r2SCAN+rVV10 run on CsTbGeS4 [P21, monoclinic] finished: Ge–S nearest-neighbor distance = 2.18 Å, Tb–S nearest-neighbor distance = 2.78 Å, Cs–S nearest-neighbor distance = 3.42 Å
r2SCAN shifted to the HSE06 gap with spin–orbit coupling run on Na3Bi2Cl9 [P321, trigonal] finished: real part of the refractive index at 589 nm with the electric field perpendicular to c = 1.96, n (E ∥ c, λ = 589 nm) = 2.01
r2SCAN+U run on Na2PbNiF8 [Cmmm] finished: site-averaged Ni spin moment (incl. induced contributions) = 2 μ_B
r2SCAN meta-GGA run on ScAuZnIn [F-43m, cubic] finished: V/N = 18.5 Å³ per atom
r2SCAN shifted to the HSE06 gap with spin–orbit coupling run on BiInSe3 [Pnma, orthorhombic] finished: na(589 nm) = 4.24, refractive index for 589 nm light polarised parallel to the b-axis = 4.62, n (E ∥ c, λ = 589 nm) = 4.48
r2SCAN meta-GGA run on Zr4IrCu [I422] finished: shear modulus = 28.2 GPa, Young's modulus = 79.0 GPa, Poisson ratio = 0.40, ρ = 8.82 g/cm3, B = 131 GPa, universal anisotropy index A^U = 0.74
r2SCAN meta-GGA run on scheelite-type lithium lutetium fluoride finished: shear modulus = 35.7 GPa, Young's modulus = 95.0 GPa, Poisson ratio = 0.33, ρ = 6.24 g/cm3, B = 92.2 GPa, universal anisotropy index A^U = 1.1; vs experimental value: density 6.186 g/cm³ (scheelite, 300 K), bulk modulus 85 GPa (scheelite, 298 K, Birch-Murnaghan fit, synchrotron powder XRD)
r2SCAN meta-GGA run on CeFeSi-type GdTiGe finished: gadolinium 5d occupation number per atom = 2.2, gadolinium 5d band centre (filled states only, Fermi level at zero) = -1.73 eV, gadolinium 4f occupation number per atom = 7.0, gadolinium 4f band centre (filled states only, Fermi level at zero) = -5.12 eV, titanium 3d occupation number per atom = 2.8, titanium 3d band centre (filled states only, Fermi level at zero) = -1.29 eV